First-principles data

Compound, Space group, Case, Theory, Remark, Result
reaction Rh(acac)(cod)* → Rh(CH3C(O)CHC(CH2)O)(cod)* + H* on Rh(111) precovered with 0.6 acac per nm², -, "1.57 nm² cell, acac: acetylacetonate, cod: 1,5-cyclooctadiene", r2SCAN+rVV10//rev-vdW-DF2, the same calculation in rev-vdW-DF2 missed its lab check on clean surfaces' barriers; the slab's lower magnetic state isn't used, "Ea from the adsorbed reactant 0.39 eV; change in transition-state energy from the clean surface, with both energies relative to the gas 0.04 eV"
"breaking of the Si-C bond in a cluster model of SiCN, Si(NH2)3-CH2SiH3, on reaction with HF in the aqueous phase", -, "3 added explicit waters, c(etchant) = 1 mol/L, along the associative path", r2SCAN-D4/SMD//B3LYP-D4, "this method missed its lab check; probably overstates the barrier, as another protonated group would leave first", "activation free energy at 25 °C (largest rise from the reactants or any earlier minimum, on or off the pathway) 122.2 kJ/mol; log10 k (Eyring, per bond, k in s⁻¹, 25 °C, 1 M etchant) -8.6"
interstitial Cl in amorphous InGaZnO4, -, "at a site where it rests at charge -1 as a chloride ion, with Cl bonded to Ga at 2.35 Å, Zn at 2.54 Å, Fermi level at the conduction band minimum, against ½Cl2", DD-PBE0, a learned potential made the glass; not checked against measurements; one site in one model, formation energy in charge state -1 -1.02 eV
the reaction SiHI2* → SiI2* + H* on Si-terminated TaSi2(10-12), -, -, rev-vdW-DF2, not checked against measurements, ΔE_rxn (species adsorbed separately) -0.12 eV
the reaction hfac* + H2O* → Hhfac* + OH* on Ir(211), -, "Hhfac: hexafluoroacetylacetone (enol), hfac: hexafluoroacetylacetonate", rev-vdW-DF2, this method missed its lab check, activation energy relative to the separately adsorbed reactants 0.21 eV
reaction of adsorbed Al(CH3)3 with adsorbed MoOCl3 to form adsorbed Al(CH3)3Cl and MoOCl2 on Mo(110), -, -, harmonic transition-state theory on r2SCAN+rVV10//rev-vdW-DF2, "the same calculation in rev-vdW-DF2 missed its lab check on barriers; only an estimate, as no saddle converged", "log₁₀(k1/s⁻¹), forward step, per site with θ = 1 for each adsorbed reactant, T = 200 °C 1.0; log₁₀(k1/s⁻¹), forward step, per site with θ = 1 for each adsorbed reactant, T = 300 °C 3.2; log₁₀(k1/s⁻¹), forward step, per site with θ = 1 for each adsorbed reactant, T = 400 °C 4.8"
gaseous CFClBrI, -, name: bromochlorofluoroiodomethane, ωB97X-D3(BJ), -, C-F internuclear distance 1.345 angstrom; C-Cl internuclear distance 1.753 angstrom; C-Br internuclear distance 1.925 angstrom; C-I internuclear distance 2.129 angstrom; Br–C–Cl interatomic angle 110 deg; Br–C–F interatomic angle 108 deg
Ti(CH3NCH2)(N(CH3)2)Cl2 adsorbed on Al-terminated Al3Ti(110), -, -, optB88-vdW//rev-vdW-DF2, the same calculation in rev-vdW-DF2 missed its lab check, "E_form (ref. Ti(s), CH4(g), NH3(g), HCl(g), H2(g)) -1.86 eV"
a-Al2O3 (7.2 OH/nm²), -, "reaction Mo(CO)6 → Mo(CO)5* + CO at a full inhibitor layer of butanoic acid (bound by nPrCOOH + OH* → C4H7O2* + H2O; 4.5 per nm²), 1.11 nm² surface unit cell", HSE06-D3(BJ)//r2SCAN+rVV10, "not checked against measurements; a surface atom is drawn up, over an unknown barrier; from a constrained structure, not a true saddle; one patch of a glass that a learned potential made; the slab has a lower form", apparent activation energy relative to the separated reactants 4.87 eV; activation energy from the adsorbed state 5.38 eV
gas-phase electron-impact dissociative ionization W(C6H6)(CO)3 + e⁻ → CO⁺ + W(C6H6)(CO)2 + 2e⁻, -, -, PBE0-D3(BJ)//ωB97X-D3(BJ), not checked against measurements, thermochemical threshold at 0 K 16.76 eV
F-terminated β-Ga2O3(010) (11.6 F/nm²), -, "reaction Ga* + 3 F* + CH3COOH(g) → Ga vacancy + GaF2(CH3COO)(g) + HF(g) at a top Ga atom (originally bonded to 3 F and 2 O), surface unit cell of 1.37 nm²", ωB97M-V//r2SCAN+rVV10, "r2SCAN+rVV10 missed its lab check on which materials etch; the surface is metastable, as it has a lower form", overall reaction energy per atom removed 4.35 eV
tetragonal LiIrSn4, "I4/mcm, no. 140", r²SCAN geometry, PBEsol + Boltzmann transport with a constant relaxation time, the same calculation in r2SCAN missed its lab check on Hall coefficients for a constant mean free path; the mean Hall coefficient's sign depends on the scattering that is assumed; so anisotropic that a polycrystal's value can lie far from the mean, weak-field ordinary Hall coefficient at 295 K with the magnetic field along the a axis 5.07 ×10⁻¹⁰ m³/C; low-field ordinary Hall coefficient RH at 295 K for B ∥ c 6.56 ×10⁻¹⁰ m³/C; direction-averaged ordinary low-field Hall coefficient RH at 295 K (negative for electrons) 5.56 ×10⁻¹⁰ m³/C
M-phase (P21/c) Hf0.5Zr0.5O2 (100) film with 6 layers of metal ions and vacuum on both sides, -, "alternating planes of hafnium and zirconium, subjected to a biaxial strain of +1.5%, pristine surfaces", r2SCAN+rVV10, not checked against measurements, bond length averaged over cation layer 1 as counted from each of the two surfaces 2.080 angstrom; bond length averaged over cation layer 2 as counted from each of the two surfaces 2.139 angstrom; bond length averaged over cation layer 3 as counted from each of the two surfaces 2.143 angstrom
lone O ad-atom on Ni(111), -, -, r2SCAN+rVV10, not checked against measurements, "Ead, free-atom reference (negative for exothermic adsorption) -5.539 eV"
4H polytype of SiC (P6₃mc) in which antimony occupies 1.56% of the silicon sites (7.6×10²⁰ dopants per cm³), -, "periodic neutral impurity centers of 3m symmetry, hexagonal site with a first shell of 4 C, pristine r2SCAN lattice vectors, non-SOC calculation", DFT (r2SCAN), "not checked against measurements; another form is close in energy, and other methods may prefer it", "shift of the valence band maximum on doping, referenced to the host atomic cores -0.029 eV; Bloch spectral weight of the VB edge 99 %; Sb character of the VBM 0.5 %; CBM shift upon doping, with host-core alignment -0.059 eV; retained spectral weight at the conduction band minimum (CBM) 97 %; projection of the CBM state onto Sb 6.2 %"
the gas-phase reaction CH3CH2CH2CH2CH3 → CH3CH2CH2 + C2H5, -, -, r2SCAN-D4//PBE0-D3(BJ), -, ΔHr(T = 298 K) 328.0 kJ/mol